First-principles data

We ran MACE-MPA-0 (machine-learned potential) on tetragonal Cu-Zn-Sn compound Cu₅Zn₄Sn (space group P4/mmm, tetragonal) and found that its cell volume per atom is 14.1 Å^3/atom.

We ran PET-OMat-S (machine-learned potential) on rhombohedral Ti-V-W-Co compound TiVWCo₉ (space group R3m, rhombohedral) and found that its cell volume per atom is 11.3 Å^3/atom.

We ran r2SCAN meta-GGA on V4SbSe8 (space group F-43m) and found that its cell volume per atom is 22.9 Å^3/atom.

We ran r2SCAN meta-GGA on monoclinic Y₃LuSc₄In₂N₁₀ (space group C2, monoclinic) and found that its cell volume per atom is 12.9 Å^3/atom.